First-principles data

* NbO6PbTa (Cm, no. 8): r2SCAN formation energy per atom -2.7 eV per atom
* W3MoRh2 (Fmm2): PBEsol+DMFT maximum long-time d-shell magnetic moment in the paramagnetic phase 0.120 μ_B, maximum instantaneous local moment of a d shell 1.773 μ_B, quasiparticle mass enhancement 1.044